Computed values

r2SCAN+rVV10 predicts that an α-In2Se3-type monolayer of AlGaTe3 (Te-Al-Te-Ga-Te from the bottom) (relaxed from a polar start, fourfold metal below and sixfold above) (remark: not checked against measurements; the polar form is unstable; another form is lower than the polar one) has a thickness between its outer atomic planes of 6.90 Å, a height of the middle anion above the metals' mean of 0.396 Å, an out-of-plane 2D polarization (positive upward) of -8.69 pC/m and an electrostatic potential step (vacuum above minus below) of -0.981 V.
r2SCAN+rVV10 predicts that an NbOI2-type monolayer of NbOF2 (relaxed from a polar start) (remark: not checked against measurements; another form is lower than the polar one) has a thickness between its outer atomic planes of 3.15 Å, an in-plane 2D polarization of 116 pC/m and an effective charge of a metal atom over its polar displacement of 10.0 e.